First-principles data

| Compound | Symmetry | Case | Theory | Result | lab value |
|---|---|---|---|---|---|
| BaY2F8 | C2/m | at 300 K | r²SCAN | lattice thermal conductivity 2.8 W/m-K; k_L (no isotope scattering) 2.8 W/m-K; lattice thermal conductivity at a crystallite size of 100 nm 2.4 W/m-K; lattice thermal diffusivity 1.1 mm²/s; C_V per unit volume 2.59 MJ/(m³ K); anharmonic linewidth/frequency (heat-capacity-weighted, %) 3.5 | thermal conductivity = 3.5 W/(m K) (monoclinic, 300 K) |
| tetragonal BaCu2O4 | I41/a, #88 | at 600 K | r²SCAN | phonon thermal conductivity along the a axis 3.9 W/m-K; κ_lat (b axis) 3.9 W/m-K; phonon thermal conductivity parallel to c 3.7 W/m-K | - |
| orthorhombic InNbO4 | Pnc2, #30 | at 300 K | r²SCAN | phonon thermal conductivity along the a axis 10 W/m-K; κ_lat (b axis) 9.2 W/m-K; phonon thermal conductivity parallel to c 6.6 W/m-K | - |
| rhombohedral BaMn2(PO4)2 | R-3, #148 | at 600 K | r²SCAN+U | lattice thermal conductivity 1.4 W/m-K; k_L (no isotope scattering) 1.4 W/m-K; lattice thermal conductivity at a crystallite size of 100 nm 1.3 W/m-K; lattice thermal diffusivity 0.48 mm²/s; C_V per unit volume 2.89 MJ/(m³ K); anharmonic linewidth/frequency (heat-capacity-weighted, %) 5.5 | - |